Simulation summary

## Pd2Se3 (C2/m)
DFT (r2SCAN) results
nearest neighbours (Pd–Se): 2.48 Å

## K₂CaVCl₆ (No. 225)
r2SCAN+U+rVV10 results
nearest neighbours (V–Cl): 2.47 Å
nearest neighbours (Ca–Cl): 2.65 Å
nearest neighbours (K–Cl): 3.62 Å

## ScNiRuIn (No. 47)
DFT (r2SCAN) results
nearest neighbours (Ni–In): 2.70 Å
nearest neighbours (Sc–Ru): 2.70 Å

## CaRuVO6 (P-31c)
DFT (r2SCAN) results
nearest neighbours (V–O): 1.87 Å
nearest neighbours (Ru–O): 1.94 Å
nearest neighbours (Ca–O): 2.37 Å

## Mg₆RuGa₂ (No. 189)
DFT (r2SCAN) results
nearest neighbours (Mg–Ru): 2.72 Å
nearest neighbours (Mg–Ga): 2.87 Å

## Ra₂Ce₂O₅ (No. 55)
r2SCAN+U results
nearest neighbours (Ce–O): 2.23 Å
nearest neighbours (Ra–O): 2.71 Å

## CrGeOS (No. 44)
r2SCAN+rVV10 results
nearest neighbours (Cr–O): 1.95 Å
nearest neighbours (Ge–O): 1.95 Å
nearest neighbours (Cr–S): 2.34 Å

## La₃ScZn₄ (No. 123)
DFT (r2SCAN) results
nearest neighbours (Zn–Zn): 2.82 Å
nearest neighbours (Sc–Zn): 2.91 Å
nearest neighbours (La–Zn): 3.21 Å

## NbPt5 (Cmmm)
DFT (r2SCAN) results
nearest neighbours (Nb–Pt): 2.73 Å
nearest neighbours (Pt–Pt): 2.75 Å

## Sc₂Pd₄CuSn (No. 166)
DFT (r2SCAN) results
nearest neighbours (Sc–Pd): 2.66 Å
nearest neighbours (Pd–Cu): 2.71 Å
nearest neighbours (Pd–Sn): 2.79 Å

## C₁₁H₁₈INO₆ (No. 4)
r2SCAN+rVV10 results
nearest neighbours (H–O): 1.00 Å
nearest neighbours (H–N): 1.02 Å
nearest neighbours (C–H): 1.09 Å
nearest neighbours (C–O): 1.21 Å
nearest neighbours (C–I): 2.16 Å

## BaPb2Sn3Te6 (C2/m)
r2SCAN+rVV10 results
nearest neighbours (Sn–Te): 3.10 Å
nearest neighbours (Pb–Te): 3.26 Å
nearest neighbours (Ba–Te): 3.38 Å

## Sr10Mg5W4MoO30 (P-1)
DFT (r2SCAN) results
nearest neighbours (Mo–O): 1.91 Å
nearest neighbours (W–O): 1.92 Å
nearest neighbours (Mg–O): 2.06 Å
nearest neighbours (Sr–O): 2.58 Å

## Tl₂AgTaS₄ (No. 14)
r2SCAN+rVV10 results
nearest neighbours (Ta–S): 2.27 Å
nearest neighbours (Ag–S): 2.55 Å
nearest neighbours (Tl–S): 3.06 Å

## Hf₂CoAl₃ (No. 194)
DFT (r2SCAN) results
nearest neighbours (Co–Al): 2.55 Å
nearest neighbours (Hf–Al): 2.97 Å

## (C₂H₅N₄)(NO₃) (No. 9)
r2SCAN+rVV10 results
nearest neighbours (H–N): 1.02 Å
nearest neighbours (C–H): 1.08 Å
nearest neighbours (O–N): 1.24 Å
nearest neighbours (C–N): 1.31 Å

## Rh₂ZnIn₂ (No. 127)
DFT (r2SCAN) results
nearest neighbours (Rh–Zn): 2.50 Å
nearest neighbours (Rh–In): 2.68 Å

## LiTlZnTe2 (C2/m)
r2SCAN+rVV10 results
nearest neighbours (Zn–Te): 2.65 Å
nearest neighbours (Li–Te): 2.72 Å
nearest neighbours (Tl–Te): 3.41 Å

## BaPtCd2 (Cmcm)
DFT (r2SCAN) results
nearest neighbours (Pt–Cd): 2.84 Å
nearest neighbours (Ba–Pt): 3.14 Å

## LaRh₂Al₅ (No. 71)
DFT (r2SCAN) results
nearest neighbours (Rh–Al): 2.35 Å
nearest neighbours (La–Rh): 3.30 Å

## Sr₂MgAu₄In₃ (No. 115)
DFT (r2SCAN) results
nearest neighbours (Au–In): 2.70 Å
nearest neighbours (Mg–Au): 2.77 Å
nearest neighbours (Sr–Au): 3.55 Å

## Sr₄NiFe₃O₁₂ (No. 229)
r2SCAN+U results
nearest neighbours (Fe–O): 1.87 Å
nearest neighbours (Ni–O): 1.96 Å
nearest neighbours (Sr–O): 2.71 Å

## Sc₂ZrCuO (No. 123)
DFT (r2SCAN) results
nearest neighbours (Sc–O): 2.15 Å
nearest neighbours (Zr–O): 2.21 Å
nearest neighbours (Zr–Cu): 3.04 Å

## LaRh₂Pd₃ (No. 65)
DFT (r2SCAN) results
nearest neighbours (Rh–Rh): 2.63 Å
nearest neighbours (Rh–Pd): 2.66 Å
nearest neighbours (La–Pd): 3.07 Å